Simulation summary

DFT-r2SCAN predicts that 1/3[11-20](0001) slip in AuSn [P6_3/mmc] (interplanar spacing 1.40 Å at the slip plane) has a slip vector magnitude of 4.354 Å. DFT-r2SCAN gives 1/2[1-10](110) slip in PbSe [Fm-3m] a slip vector magnitude of 4.369 Å. DFT-r2SCAN gives 1/3[-1-123](11-22) slip in Ge [P6_3/mmc] (interplanar spacing 1.28 Å at the slip plane) a slip vector magnitude of 7.720 Å. DFT-r2SCAN gives 1/6[11-2](111) slip in CdSe [F-43m] (twinning-type slip in the glide set, adjacent to an intrinsic stacking fault) a slip vector magnitude of 2.504 Å. DFT-r2SCAN gives 1/6[11-2](111) slip in Al [Fm-3m] a slip vector magnitude of 1.631 Å. DFT-r2SCAN predicts that 1/2[110](001) slip in PtAl2 [Fm-3m] (interplanar spacing 1.48 Å at the slip plane) has a slip vector magnitude of 4.176 Å. DFT-r2SCAN predicts that [001](110) slip in GeO2 [P4_2/mnm] (interplanar spacing 0.70 Å at the slip plane) has a slip vector magnitude of 2.870 Å. DFT-r2SCAN gives 1/2[110](001) slip in BN [F-43m] (interplanar spacing 0.90 Å at the slip plane) a slip vector magnitude of 2.552 Å. DFT-r2SCAN gives 1/3[2-1-10](0001) slip in Re [P6_3/mmc] a slip vector magnitude of 2.759 Å. DFT-r2SCAN gives 1/6[11-2](111) slip in Pt [Fm-3m] a slip vector magnitude of 1.609 Å. DFT-r2SCAN gives slip by [100] on (001) in ZrSi2 [Cmcm] (between atomic planes 1.83 Å apart, axes c < a < b) a slip vector magnitude of 3.688 Å. DFT-r2SCAN gives slip by [100] on (001) in HfSi2 [Cmcm] (between atomic planes 1.82 Å apart, axes c < a < b) a slip vector magnitude of 3.657 Å.